Computed values

* ordered Al0.5In0.5N (space group P3m1), O at the N position (O_N) (site 2 of 6), 1 in 24: PBE+D3(BJ) cell length a 3.046 Å, unit-cell edge length c 16.07 Å, average distance from the dopant site to its 6 nearest neighbors 2.274 Å, relative change in volume per atom 0.643 %
* MoP2 (space group Cmc21), (010) slab, 22.5 Å film: WC work function Φ 4.84 eV
* vacancy-ordered double perovskite Rb2TeCl6 (space group Fm-3m), (111) surface, 6.1 Å film: HSE06@PBE electron affinity 3.16 eV
* ScAg2, (100)-oriented slab, about 7 Å thick: PBE cell length a 3.568 Å, lattice parameter b 8.969 Å, avg. NN distance rNN 2.850 Å, thickness t measured between outermost atomic centres 5.285 Å